Computed values

formula	system	theory	remark	result
a-Zr₀.₈₉La₀.₁₁O₁.₉₄	-	r2SCAN+rVV10	a learned potential made the glass	mass density ρ_m 5.532 g/cm^3; modulus of elasticity 120.114 GPa; average cation coordination number 6.561; mean bond length 2.183 Å; formation energy -3.675 eV atom⁻¹
a-Hf₀.₅₃W₀.₂₈Ge₀.₁₂Ti₀.₀₇O₂.₂₈	-	r2SCAN+rVV10	a learned potential made the glass; the cells have voids	Born effective charge averaged over Ge atoms 3.76 e; Born effective charge averaged over Hf atoms 5.06 e; Born effective charge averaged over O atoms -2.20 e; Born effective charge averaged over Ti atoms 4.51 e; Born effective charge averaged over W atoms 5.62 e
a-Ge₀.₃Sb₀.₁₇Se₀.₂₅S₀.₂₈	-	r2SCAN with HSE06's shift	a learned potential made the glass	refractive index n at λ = 1550 nm 3.096
a-Zr₀.₆₅Ta₀.₃₅O₂.₁₇	-	r2SCAN+rVV10	a learned potential made the glass	Born effective charge averaged over O atoms -2.55 e; Born effective charge averaged over Ta atoms 5.98 e; Born effective charge averaged over Zr atoms 5.30 e
amorphous aluminum scandium silicon oxynitride (Sc/(Al+Sc+Si) = 0.23, Si/(Al+Sc+Si) = 0.14, N/(N+O) = 0.5)	-	r2SCAN+rVV10	a learned potential made the glass	dens. 3.22 g/cm^3
a-In–Ga–Zn–O (14.3 at.% In, 14.3 at.% Ga, 14.3 at.% Zn and 57.1 at.% O)	point defect Se_{Ga}, arithmetic mean over sites	HSE06	this method failed its lab check; a learned potential made the glass; often metastable	trap level E_t − E_v (0/+1) 3.38 eV; trap depth E_c − E_t (0/+1) -0.69 eV
amorphous C55Si33N12 at 2.682 g/cm³	-	r2SCAN+rVV10	a learned potential made the glass	phonon heat capacity C_v(500 K) in the harmonic approximation 1.06 J/g·K; phonon heat capacity C_v(600 K) in the harmonic approximation 1.14 J/g·K
amorphous Si61Al39 oxynitride with 17% N	-	r2SCAN+rVV10	a learned potential made the glass	Cahill-Pohl lower limit to the thermal conductivity at 300 K 1.3 W m⁻¹ K⁻¹; κ_min (Cahill-Pohl, high-T limit) 1.6 W m⁻¹ K⁻¹; speed of sound (longitudinal) 7.16 km s⁻¹; transverse sound velocity 4.15 km s⁻¹
a-Hf₀.₅Zr₀.₃₁Si₀.₁₉O₂	-	r2SCAN+rVV10	a learned potential made the glass; this method failed its lab check; its conductivities tend to be low	Allen–Feldman thermal conductivity κ_AF at 300 K 0.804 W m⁻¹ K⁻¹; thermal diffusivity D at T = 300 K 0.331 mm²/s
amorphous Si72H28 at 2.260 g/cm³	-	r2SCAN+rVV10	a learned potential made the glass; this method failed its lab check; its conductivities tend to be low	AF thermal conductivity at 600 K 0.667 W m⁻¹ K⁻¹
amorphous C53Si47 at 2.746 g/cm³	-	r2SCAN+rVV10	a learned potential made the glass	phonon heat capacity C_v(100 K) in the harmonic approximation 0.159 J/g·K; phonon heat capacity C_v(150 K) in the harmonic approximation 0.333 J/g·K; phonon heat capacity C_v(200 K) in the harmonic approximation 0.501 J/g·K; phonon heat capacity C_v(250 K) in the harmonic approximation 0.644 J/g·K; phonon heat capacity C_v(300 K) in the harmonic approximation 0.761 J/g·K; phonon heat capacity C_v(400 K) in the harmonic approximation 0.925 J/g·K
a-As₀.₁₁Te₀.₈₉	-	r2SCAN+rVV10	a learned potential made the glass; this method failed its lab check; its conductivities tend to be low	AF thermal conductivity at 100 K 0.137 W m⁻¹ K⁻¹; AF thermal conductivity at 150 K 0.141 W m⁻¹ K⁻¹; AF thermal conductivity at 200 K 0.143 W m⁻¹ K⁻¹; AF thermal conductivity at 250 K 0.144 W m⁻¹ K⁻¹; AF thermal conductivity at 400 K 0.145 W m⁻¹ K⁻¹; AF thermal conductivity at 500 K 0.145 W m⁻¹ K⁻¹
Fe₀.₈₁Si₀.₀₃₅B₀.₁₃₅C₀.₀₂ metallic glass	-	r2SCAN	a learned potential made the glass	dens. 7.26 g/cm^3
amorphous Ta75Al25 oxide	-	r2SCAN+rVV10	a learned potential made the glass	phonon heat capacity C_v(100 K) in the harmonic approximation 0.135 J/g·K; phonon heat capacity C_v(150 K) in the harmonic approximation 0.201 J/g·K; phonon heat capacity C_v(200 K) in the harmonic approximation 0.253 J/g·K; phonon heat capacity C_v(250 K) in the harmonic approximation 0.294 J/g·K; phonon heat capacity C_v(300 K) in the harmonic approximation 0.326 J/g·K; phonon heat capacity C_v(400 K) in the harmonic approximation 0.368 J/g·K
a-Hf₀.₅₁Sr₀.₃Zr₀.₁₉O₁.₇	-	r2SCAN+rVV10	a learned potential made the glass	dens. 6.98 g/cm^3
amorphous carbon-hydrogen (66 at.% C and 34 at.% H, mass density 1.743 g cm⁻³)	-	r2SCAN+rVV10	a learned potential made the glass; this method failed its lab check; its conductivities tend to be low	AF thermal conductivity at 100 K 0.344 W m⁻¹ K⁻¹; AF thermal conductivity at 150 K 0.535 W m⁻¹ K⁻¹; AF thermal conductivity at 200 K 0.703 W m⁻¹ K⁻¹; AF thermal conductivity at 250 K 0.848 W m⁻¹ K⁻¹; AF thermal conductivity at 400 K 1.15 W m⁻¹ K⁻¹; AF thermal conductivity at 500 K 1.28 W m⁻¹ K⁻¹